With r2SCAN+rVV10, we obtain for monoclinic CsLiZnCl4 in P21/m a hole effective mass along b of 0.64 m_e and an effective hole mass parallel to a of 10 m_e.

Calculations on monoclinic K2Li3FeO4 in P21/c with r2SCAN+U yield an effective hole mass parallel to a of 1.8 m_e, a hole effective mass m_h* normal to the (001) plane of 40 m_e and a hole effective mass along b of 44 m_e.

With r2SCAN+rVV10, we obtain for Cs2US2Cl4 in C2/m a hole effective mass at 3° from [101] of 6.2 m_e, a hole effective mass along b of 19 m_e and a m_h at 22° to [001] of 25 m_e.

Calculations on monoclinic Na2MnNpS4 in P2/m with r2SCAN meta-GGA yield a hole effective mass along b of 0.87 m_e and an effective hole mass m_h parallel to [101] of 1.5 m_e.